First-principles data

[r²SCAN+rVV10] I-43d Bi4Si3O12(100) on I41/a CaMoO4(001): ideal work of separation (W_sep) = 0.56 J m-2, interface dipole (ID) = -0.31 eV
[r²SCAN+rVV10] rhombohedral NiS(11-20) with a monoclinic Nb2Se3(10-1) overlayer: ideal work of separation (W_sep) = 0.46 J m-2, shortest nearest-neighbor distance across the interface = 2.60 Å, work function of Nb2Se3 minus that of NiS = -0.65 eV
[r²SCAN+rVV10] rhombohedral Ni3C(10-14) with a tetragonal TaAs(001) overlayer (remark: the work of separation and contact potential missed their lab checks): ideal work of separation (W_sep) = 2.93 J m-2, work function of TaAs minus that of Ni3C = -0.48 eV
[r²SCAN+rVV10] P-43m Cu3TaS4(110) on F-43m BP(110): ideal work of separation (W_sep) = 0.86 J m-2, interface dipole (ID) = 1.21 eV
[r²SCAN+rVV10] cubic InP(110) with an orthorhombic Mo2C(010) overlayer (remark: this method failed a lab check: work of separation): ideal work of separation (W_sep) = 2.34 J m-2
[r²SCAN+rVV10] cubic ZrB12(100) with a tetragonal NbAs(001) overlayer (remark: the work of separation and contact potential missed their lab checks): ideal work of separation (W_sep) = 2.40 J m-2, work function of NbAs minus that of ZrB12 = -0.39 eV
[r²SCAN+rVV10] tetragonal InGaAs2(100) [zincblende (110)] with a hexagonal CuS(0001) overlayer (remark: this method failed a lab check: work of separation): ideal work of separation (W_sep) = 0.47 J m-2
[r²SCAN+rVV10] Pbcm CaNb2O4(100) on P4mm BaTiO3(100): ideal work of separation (W_sep) = 1.30 J m-2, interface dipole (ID) = -0.65 eV
[r²SCAN+rVV10] orthorhombic Ge2ON2(110) with a cubic Cu3NbS4(110) overlayer: ideal work of separation (W_sep) = 0.71 J m-2, interface dipole (ID) = 0.76 eV
[r²SCAN+rVV10] Mo(110)/α-silicon nitride-type Si3N4(10−10) (remark: this method failed its lab check): separation work = 3.04 J m-2, work of adhesion (limited to the metal's work of cohesion) = 3.04 J m-2, equilibrium contact angle = 96 degrees
[r²SCAN+rVV10] Pm-3m Ti3InN(110) on R-3m LaSb5O12(10-14) (remark: this method failed a lab check: work of separation): ideal work of separation (W_sep) = 4.55 J m-2
[r²SCAN+rVV10] CrB-type TaB(010) with a trigonal Ta2C(10-10) overlayer: ideal work of separation (W_sep) = 5.68 J m-2, shortest nearest-neighbor distance across the interface = 2.11 Å, work function of Ta2C minus that of TaB = -0.62 eV